amorphous InGaZnO4 of low density (5.24 g/cm³), O atom (bonded to 1 Ga and 2 Zn at 1.86 to 1.95 Å), defect-free, quenched sample 2
functional: r2SCAN
remark: such values missed their lab check; a learned potential made the glass
electric quadrupole coupling constant C_Q of the O-17 nucleus: -3.35 MHz
η (EFG): 0.81

amorphous In-Ga-Zn-O (In:Ga:Zn = 2:1:3), O atom (bonded to 2 Ga and 2 Zn; to 1 Ga and 2 Zn without the defect; 2.65 Å from the defect) at interstitial H (charge -1; as H on metal; nearest metals Ga at 1.6 Å, Ga at 2.0 Å, Zn at 2.6 Å, Zn at 3.1 Å and In at 3.3 Å)
functional: r2SCAN
remark: such values missed their lab check; a learned potential made the glass; usually not the lowest form at this charge
electric quadrupole coupling constant C_Q of the O-17 nucleus: 3.42 MHz
η (EFG): 0.63

amorphous In-Ga-Zn oxide (In:Ga:Zn = 2:3:1), O atom (bonded to 3 Ga; 2.36 Å from the defect) at an O vacancy (charge 0; the missing O was bonded to 1 In and 3 Ga; nearest metals In at 1.8 Å, Ga at 2.0 Å, Ga at 2.3 Å, Ga at 2.3 Å and Zn at 3.5 Å)
functional: r2SCAN
remark: such values missed their lab check; a learned potential made the glass
electric quadrupole coupling constant C_Q of the O-17 nucleus: 6.01 MHz
η (EFG): 0.43

amorphous In-Ga-Zn-O (In:Ga:Zn = 2:2:1), O atom (bonded to 2 In, 1 Ga and 1 Zn at 1.92 to 2.19 Å), non-defective cell, melt-quench realization 5
functional: HSE06 on r²SCAN geometries
remark: such values missed their lab check; a learned potential made the glass; the sign means little, as η is near 1
electric quadrupole coupling constant C_Q of the O-17 nucleus: 1.97 MHz

a-Ga₂O₃, O atom (bonded to 3 Ga at 1.82 to 1.91 Å) (the lower in coupling of 2 such), non-defective cell, melt-quench realization 2
functional: r²SCAN with semicore states
remark: such values missed their lab check; a learned potential made the glass
electric quadrupole coupling constant C_Q of the O-17 nucleus: 4.90 MHz

amorphous In-Ga-Zn-O (In:Ga:Zn = 4:2:3), O atom (of a hydroxyl; neighbours Ga at 1.84 Å (which has 4 O), Zn at 1.93 Å (4 O); H at 1.039 Å; 1.04 Å from the defect) at interstitial H (charge -1; as a hydroxyl; nearest metals Ga at 2.2 Å, Zn at 2.2 Å, Ga at 2.5 Å, Zn at 2.6 Å and In at 3.1 Å)
functional: r2SCAN
remark: such values missed their lab check; a learned potential made the glass; metals trap two of the electrons, and in HSE06 such forms are almost never as stable as charge +1; includes a lasting rearrangement of the glass
electric quadrupole coupling constant C_Q of the O-17 nucleus: 4.89 MHz
η (EFG): 0.51

amorphous InZnO_x (In/Zn = 1/1), O atom (bonded to 2 In and 1 Zn at 1.95 to 2.11 Å), non-defective cell, melt-quench realization 1
functional: HSE06 on r²SCAN geometries
remark: such values missed their lab check; a learned potential made the glass
electric quadrupole coupling constant C_Q of the O-17 nucleus: 3.71 MHz

amorphous In-Ga-Zn-O (In:Ga:Zn = 2:1:2), O atom (bonded to 2 In and 2 Zn; 3.61 Å from the defect) at an O vacancy (charge 0; the missing O was bonded to 3 In; nearest metals In at 1.8 Å, In at 1.9 Å, In at 2.5 Å, In at 3.2 Å and Zn at 3.5 Å)
functional: LAK on r²SCAN geometries
remark: such values missed their lab check; a learned potential made the glass
electric quadrupole coupling constant C_Q of the O-17 nucleus: 2.69 MHz